DFT results

At the HSE12s level, Te2PtS6 (space group C2/m) shows a calculated band gap of 1.15 eV.
At the B3PW91 level, GaBa2SbO6 (space group Fm-3m) shows a calculated band gap of 2.26 eV.
At the HSE06 level, MnSbO2I (space group P2_1/m) (remark: not the ground state) shows a calculated band gap of 2.77 eV.
At the HISS level, Al2Rh3Ba (space group P6/mmm) (lattice parameters set to BaRh3Sn2 values) shows a calculated band gap of 0.00 eV.
At the HISS level, Mo4HfSc (space group F-43m) (under an applied pressure of 2.5 GPa) shows a calculated band gap of 0.00 eV.
According to r2SCAN, Zn5Be3S8 (space group P3m1) has a calculated band gap of 3.34 eV.
According to RS-DDH, ZnPb3Se2Te2 (space group R3m) has a calculated band gap of 1.03 eV.
At the PBEsol0+SOC level, ThAgLiRb2O4 (space group Cm) shows a calculated band gap of 4.36 eV.
At the PBEsol level, Sn3Ge2C (space group I-4m2) (-2% [001] uniaxial strain) shows a calculated band gap of 0.00 eV.
At the HSE06 level, AlIn2N3 (space group P3m1) (-1.5% axial strain along [0001] at fixed cross-section) shows a calculated band gap of 1.47 eV.
At the HSE06 level, Sc5ZrC3 (space group Cm) shows a calculated band gap of 0.00 eV.
At the HSE06 level, AlBN2 (space group P-4m2) (at 5 GPa) shows a calculated band gap of 4.46 eV.
At the PBEsol level, Al2SiS (space group I-42d) (+2% [100] uniaxial strain) shows a calculated band gap of 1.03 eV.
According to PBEsol, Hg2SnTeSSe (space group P2_1) has a calculated band gap of 0.83 eV.
According to r2SCAN+D3(BJ), K2NaVO8 (space group I-42m) has a calculated band gap of 1.42 eV.
According to HSE06, ZnAl2GeN4 (space group Pm) has a calculated band gap of 2.99 eV.
According to HSE06, PtSBr2 (space group P21/m) (-1% biaxial strain in the (100) plane) has a calculated band gap of 2.11 eV.
At the HSE06 level, GaIrLi2 (space group F-43m) shows a calculated band gap of 0.00 eV.
At the vdW-DF2 level, hcp Fe (space group P63/mmc) (+1.5% shear strain between [0001] and [1-100]) shows a calculated band gap of 0.00 eV. Experiment gives unstrained Fe (phase not stated) a band gap of 0 eV (a metal, no gap).
According to GW (G0W0 from r2SCAN), Cd2SnO4 (space group Pbam) (-2.4% biaxial strain in the (100) plane) has a calculated band gap of 1.87 eV.
According to MS2, Zn3LaAg2 (space group P6/mmm) has a calculated band gap of 0.00 eV.
At the HISS level, In3Ru (space group P4_2/mnm) (shear strain of +1.2% between the [001] and [110] directions) shows a calculated band gap of 0.58 eV.
At the HSE06 level, MgSr2As2 (space group Cmc2_1) shows a calculated band gap of 1.85 eV.
At the r2SCAN level, ZnRu2Zr (space group P4/mmm) shows a calculated band gap of 0.00 eV.